DFT results

At the r2SCAN+rVV10 level, Rb2CdSiTe4 (space group No. 5) shows a density of 4.44 g/cm³, an energy above competing phases of 36 meV/atom and a cohesive energy of 2.93 eV/atom.
According to r²SCAN, CuInSe2 (space group P-4m2) has a density of 5.68 g/cm³, an energy above competing phases of -34 meV/atom and a cohesive energy of 3.39 eV/atom. Experimentally, CuInSe2 (I-42d) has a cohesive energy of 3.239 eV per atom (heat of atomization). Experimentally, CuInSe2 (chalcopyrite, I-42d) has a density of 5.77 g/cm³.
At the r2SCAN+rVV10 level, orthorhombic silicon diarsenide shows a density of 4.23 g/cm³, an energy above competing phases of -29 meV/atom and a cohesive energy of 3.75 eV/atom. Experimentally, SiAs2 (Pbam) has a density of 4.3 g/cm³.
At the r²SCAN level, Nb2CoB2 (space group Immm) shows a density of 7.99 g/cm³, a cohesive energy of 6.63 eV/atom and a states at Fermi level of 0.448 per eV per atom.